formula  case  theory  remark  ⁷¹Ga quadrupolar coupling constant C_Q [MHz]
amorphous 1:2:1 indium-gallium-zinc oxide  Ga atom (bonded to 4 O at 1.81 to 1.92 Å), non-defective cell, melt-quench realization 5  r2SCAN with semicore states  such values missed their lab check; a learned potential made the glass  -12.9